Computed values

When FePt6Zn in No. 123 is calculated with rMS-RPBEl, the computed band gap is 0.00 eV.
We ran HSE06 on FrK2NbO4 in I-42m (+1.5% shear strain between [110] and [001]) and found that its computed band gap is 5.07 eV.
We ran HSE06 on ordered Cd0.8Zn0.2S0.6Te0.4 in No. 8 and found that its computed band gap is 1.49 eV.
When MnRu2In3 in P4/mmm is calculated with PBEsol+DMFT, the computed band gap is 0.00 eV.
When Sr2LuAsO6 in C2/m is calculated with WC, the computed band gap is 3.42 eV.
When Ir4Sc3V in No. 166 is calculated with rev-vdW-DF2, the computed band gap is 0.00 eV.
When Al2Cu2FeMnTi2 in No. 115 (constrained to the Ti2MnFePt2Al2 lattice) is calculated with PBEsol, the computed band gap is 0.00 eV.
When AsB6P5 in No. 8 ([001]–[010] shear strain: +1.12%) is calculated with M08-HX, the computed band gap is 3.89 eV.
When GaPdPt2Sc4 in No. 166 (-1.5% axial strain in the [0001] direction) is calculated with PBEsol, the computed band gap is 0.00 eV.
We ran HSE06 on ordered Pd2AgZn0.5Hg0.5 in No. 123 and found that its computed band gap is 0.00 eV.
We ran HSE06 on guanajuatite (Bi2Se3) (+0.75% axial strain in the [010] direction) and found that its computed band gap is 1.49 eV. Experimentally, unstrained Bi2Se3 (tetradymite, R-3m) has a band gap of 0.27 eV (298 K).
We ran PBEsol+DMFT on HfNiPb in No. 62 and found that its computed band gap is 0.00 eV.
When O8SrTiV2 in No. 164 ((11-20) biaxial strain, ε = +3.6%) is calculated with HSE06, the computed band gap is 3.69 eV.
We ran HSE06 on Sb4W in No. 15 and found that its computed band gap is 0.00 eV.
We ran LDA on Ag2Al6MoNi in No. 38 (at a pressure of 6 GPa) and found that its computed band gap is 0.00 eV.
When AgInGa5 in P4/mmm (-1.2% biaxial strain in the (110) plane) is calculated with HSE06, the computed band gap is 0.00 eV.
We ran HSE06 on Cd3Pb5O8 in Cm and found that its computed band gap is 2.44 eV.
When Al6IrNb4Rh in No. 164 is calculated with vdW-DF3-opt1, the computed band gap is 0.00 eV.
We ran HSE06 on MnPd9W2 in No. 123 and found that its computed band gap is 0.00 eV.
When Au3Ni4In2 in C2/m is calculated with HSE06, the computed band gap is 0.00 eV.
We ran MS0 on CaGaPd in No. 14 and found that its computed band gap is 0.00 eV.
When F4SbTl in No. 5 is calculated with DSH, the computed band gap is 6.61 eV.
When C9H6FeO8 in No. 2 (at a pressure of 1 GPa) is calculated with TASK, the computed band gap is 2.90 eV.
When Sb8Se9 in No. 166 ((0001) biaxial strain, ε = -1%) is calculated with HSE06, the computed band gap is 0.00 eV.